| Crystal | Space group | System | Method | Remark | Mean distance to the nearest neighbour [Å] | Distance between the film's outermost nuclei [Å] | Shortest distance between two atoms [Å] |
|---|---|---|---|---|---|---|---|
| (010)-oriented orthorhombic B2 Fe1 Ni1 surface | #38 | 8.7 Å thick | GGA-PBE | - | 1.934 | 7.216 | 1.733 |
| (11$\bar{2}$0)-oriented hexagonal Al1 C2 Cd1 Ti4 surface | #187 | 4.6 Å thick | GGA-PBEsol | - | 2.219 | 2.933 | 1.982 |
| Ca2SnGe | Amm2 | (010) surface, 4.7 Å film | GGA-PBE | - | 2.834 | 2.972 | 2.728 |
| Ge2STe | Cm | (010) surface, 11.9 Å film | GGA-PBEsol | - | 2.540 | 10.34 | 2.410 |
| (001)-oriented rock-salt ZrC surface | - | 14.1 Å thick | GGA-PBE | - | 2.307 | 11.76 | 2.244 |
| (001)-oriented rutile MnF$_{2}$ surface | - | 5.0 Å thick | GGA-PBEsol | not the ground state | 1.954 | 3.139 | 1.910 |
| GeSiO4 | P21 | (001) surface, 14.1 Å film | r²SCAN | - | 1.640 | 13.46 | 1.611 |
| (100)-oriented orthorhombic Cu2 O3 Sr1 surface | #65 | 9.8 Å thick | r²SCAN | - | 1.992 | 7.941 | 1.854 |
| rutile VO2 | P42/mnm | (100) surface, 9.2 Å film | GGA-PBE | - | 1.840 | 8.838 | 1.753 |
| (100)-oriented γ-Nb$_{4}$N$_{3}$ surface | #139 | 10.9 Å thick | GGA-PBEsol | - | 2.113 | 9.034 | 2.036 |
| (100)-oriented AuCd-type MoIr surface | - | 8.9 Å thick | GGA-PBE | - | 2.628 | 6.583 | 2.618 |
| (10$\bar{1}$0)-oriented trigonal Cu5 Pt1 surface | #164 | 4.5 Å thick | GGA-PBEsol | - | 2.441 | 3.382 | 2.391 |
| (001)-oriented cubic Na3 P1 S4 surface | #217 | 6.9 Å thick | GGA-PBEsol | - | 2.336 | 6.133 | 2.046 |
| Mg3P2 | P-3m1 | (10-11) surface, 12.5 Å film | GGA-PBEsol | - | 2.511 | 12.17 | 2.386 |
| (10$\bar{1}$0)-oriented rhombohedral C2 Nb1 Ti1 surface | #166 | 3.6 Å thick | GGA-PBEsol | - | 2.048 | 2.274 | 2.031 |
| (010)-oriented orthorhombic Co$_{2}$P surface | - | 5.2 Å thick | GGA-PBEsol | - | 2.181 | 3.643 | 2.166 |